Simulation summary

r²SCAN predicts that trigonal Sr3Ga3SbSi2O14 [P321] (at 300 kelvin) has a median free path of the heat carriers of 11 nm, a median speed of heat-carrying phonons of 2.5 km s⁻¹ and a median τ of heat-carrying phonons of 4.1 ps.
r²SCAN gives monoclinic SrAgO2 [C2/m] (at 600 kelvin) a median free path of the heat carriers of 7.5 nm, a median speed of heat-carrying phonons of 2.0 km s⁻¹ and a median τ of heat-carrying phonons of 4.5 ps.